r²SCAN (Freysoldt) gives 30%-Al AlGaN with Si doping of 10^19.45/cm³ at a growth temperature of 1150 °C and a relative chemical potential Δμ(N) of −1 eV (remark: the most electrons that any dose of the donor gives) a log10 of the doping limit per cm³ of 20.04.